Calculated properties

PBEsol on r2SCAN+rVV10 geometries run on isolated TiO₂(001) slab of 6 cation layers cleaved from bulk anatase (I41/amd), -2% in-plane biaxial strain, unpassivated (remark: not checked against measurements; these methods wrongly put other TiO2 phases below rutile) finished: energy relative to the bulk rutile (P42/mnm) phase without strain = 247.6 meV per cation, energy of the equally strained crystal that it was cut from relative to the bulk rutile (P42/mnm) phase without strain = -43.3 meV per cation